DFT results

CdTe (Pa-3), (111) surface by r2SCAN+rVV10 => γ_surf 0.4 J/m^2
actinium beryllium oxide Ac2BeO4 (P2_1/c), (10-1) slab by r2SCAN meta-GGA => γ_surf 0.9 J/m^2
cesium magnesium tin telluride Cs2MgSnTe4 (I-42m), (110) slab by r2SCAN+rVV10 (remark: may be polar) => γ_surf 0.7 J/m^2
lithium aluminum silicide LiAl6Si (R-3m), (10-11) slab by r2SCAN+rVV10 => γ_surf 0.9 J/m^2
Tl2Sn2S3 (C2/c), (100) surface by r2SCAN+rVV10 => γ_surf 0.4 J/m^2
Ni-Ga-Al compound Ni2Ga2Al (P-3m1), (01-11) slab, spin polarization neglected by r2SCAN meta-GGA => γ_surf 1.6 J/m^2
Li-Pd-Ga compound LiPdGa (P-3m1), (10-14) slab by r2SCAN meta-GGA => γ_surf 1.0 J/m^2
Sc5GeTe4 (I4/m), (310) surface by r2SCAN meta-GGA => γ_surf 0.5 J/m^2
(100)-oriented GeSi15C16 surface (P-42m) by r2SCAN meta-GGA => γ_surf 3.2 J/m^2
(301)-oriented Ta2O3F3 surface (I2_13) by r2SCAN meta-GGA => γ_surf 0.8 J/m^2
Ba-Mg-Au compound Ba3MgAu3 (C2/m), (20-1) slab by r2SCAN meta-GGA => γ_surf 0.4 J/m^2
Y-Au-Cd compound Y2Au6Cd (I4/mmm), (001) slab by DFT (PBEsol) => γ_surf 1.0 J/m^2
barium hafnium arsenide Ba4HfAs4 (P-43n), (110) slab by r2SCAN+rVV10 (remark: perhaps lowered by a distortion) => γ_surf 1.0 J/m^2
stumpflite (PtSb), (21-30) slab by r2SCAN meta-GGA => γ_surf 0.7 J/m^2
(121)-oriented HgZnSi2P4 surface (I-4) by r2SCAN meta-GGA => γ_surf 0.9 J/m^2
(0001)-oriented Ho6WN6F6 surface (R-3) by r2SCAN meta-GGA => γ_surf 0.9 J/m^2